First-principles data

DFT-r2SCAN run on ThTc2 (P63/mmc) finished: mean atomic volume = 19.3 Å³ per atom
DFT-r2SCAN run on Sr4Pt4SiP3 (R3) finished: electrical resistivity of a square nanowire 8 nm wide at room temperature (r2SCAN) = 235.0 micro-ohm cm
DFT-HSE06 run on Ba3SnO3Te (P63mc) finished: theoretical minimum vertical gap between the valence and conduction bands = 2.47 eV
r2SCAN, from the optical spectrum run on CaPt3B2 (P6/mmm, no. 191) finished: plasma frequency of the conduction electrons = 5.51 eV
vdW-DF-cx run on ferroelectric LiNbO3 (R3c, no. 161) finished: calculated density = 4.63 g/cm^3, formation energy ΔEcp relative to the most competing phases = -22 meV atom⁻¹; vs measured: density = 4.64 g/cm³ (trigonal 3m, single crystal)
r2SCAN+rVV10 run on Sc2SbO2 (I4/mmm) finished: magnetic moment = 0.00 μB/atom
r2SCAN, from the optical spectrum run on MoNiP (P-62m, no. 189) finished: plasma frequency of the conduction electrons = 2.63 eV
DFT-r2SCAN run on MoSb2O6 (Fmm2) finished: theoretical bandgap energy = 2.43 eV
DFT-r2SCAN run on CrSeI (Pmma, no. 51) finished: magnetic moment = 0.00 μB/atom
DFT-HSE06 run on PbBiO2I (C2/m, no. 12) finished: formation energy per atom = -1.07 eV per atom
rev-vdW-DF2 run on Y2Se3Br (Cmcm) finished: magnetic moment = 0.00 μB/atom
DFT-HSE06 run on BaNdO(BO3) (P-62m, no. 189) (remark: 4f levels left out) finished: theoretical minimum vertical gap between the valence and conduction bands = 4.90 eV